Calculations on a missing N atom (v_N) in BN (F-43m, cubic) (net magnetization 1 μB (q = +2), 0 μB (q = +1)) with DFT (r2SCAN) (remark: such values missed their lab check) yield an emission width at 0 K (electron capture at charge +2) of 0.69 eV.

Calculations on the reaction W-O + HBr → W-Br + H-O of one molecule with one W-O bond in WO3 with an amorphous structure (at the saddle point for breaking a typical 1.91 Å bond between the W under attack (5 O neighbors) and the leaving O (2 W neighbors, bond angle 108°)) with r2SCAN+rVV10 (remark: a learned potential made the glass; its cells are open ones, with large voids; the attacked bond doesn't fully break) yield an imaginary wavenumber with the rest of the glass held still of 721 cm-1, a distance from the attacked W to the leaving O of 2.00 Å, a distance from the attacked W to the molecule's Br of 2.89 Å, a distance from the molecule's Br to the transferred H of 1.62 Å and a distance from the leaving O to the transferred H of 1.37 Å.

Calculations on Ge on Ga's site with added H near the interface of Si3N4 on the polar faces of GaN (in the GaN, 3.2 Å away from interface 1 with Si3N4, gallium face (0001)) with TASK (remark: one site in one model; shallow levels aren't counted; the passivant doesn't stay bonded at the defect) yield a stable charge with the Fermi level at the VBM of GaN of 2 e and a stable charge with the Fermi level at the CBM of GaN of 0.00 e.

Calculations on Si on Hf's site next to W on Hf's site in monoclinic HfO2 (P21/c) (charge -1, spin 1/2, about C1 symmetry, nucleus: Hf with 7 O at 2.05 to 2.26 Å, 3.37 Å from the atom with the most spin) with PBEsol on HSE06 geometries (remark: may be spin-contaminated) yield a net spin on the atom (in its Voronoi cell) of 0.009 electrons.

With RPBE ΔSCF on r2SCAN+rVV10 geometries, we obtain for an S atom (bonded to 3 Ru of the surface) of adsorbed atomic S on O(2×2)/Ru(0001) surface with hcp-site O at 1/4 ML coverage (surface concentration Γ = 0.99 nm⁻²) a core-level S 2p3/2 binding energy (from the Fermi level, calibrated to one measured line) of 161.53 eV.

With ωB97M-V//r2SCAN+rVV10, we obtain for the reaction Zr(CH3COO)3* + F* + CH3COOH(g) → Zr(CH3COO)4* + HF(g) at a top Zr atom (originally bonded to 6 F; already out on the surface, 6.4 Å from its lattice site) on fluorinated monoclinic ZrO2(-111), with 18.0 F per nm² (in a rebuilt form of the surface, 1.33 nm² cell) (remark: not checked against measurements; includes a rearrangement of the surface; the surface has many rebuilt forms, and lower ones may exist; the surface is metastable, as it has a lower form) a reaction energy of the ligand's uptake of 0.07 eV.

Calculations on a Bi-on-As substitution (Bi_As) in c-BAs with r2SCAN with HSE06 band edges yield an only stable charge of 0.00 e.

Calculations on the etch step (*Ge)GeF3 + HF(g) + H2O(g) → *GeH + GeF4(g) + H2O(g) (HF breaking the last Ge-Ge back bond, with H2O as the proton's relay; once the site has reacted with 2 HF) on H-terminated Ge(111) (one H per surface Ge atom) (1.25 nm² surface cell) with HSE06-D3(BJ)//r2SCAN+rVV10 (remark: r2SCAN+rVV10 missed its lab check on barriers; a barrierless path may exist; a lower path may exist; may include the relief of strain in an etched pit; other bonds change too) yield a reverse barrier (from the adsorbed products) of 0.83 eV.